We ran rev-vdW-DF2 on intermetallic Hf$_{4}$Mo [C2/m] (remark: doubtful: it includes the strain energy of another functional's geometry) and found that its ΔE (vs. R-3m phase) is 15.03 meV per atom. When Ta₃ReS₆Se₂ [Imm2, no. 44] (+3% biaxial strain in the (010) plane, other dimensions held) is calculated with rVV10, the calculated band-gap energy is 0.00 eV.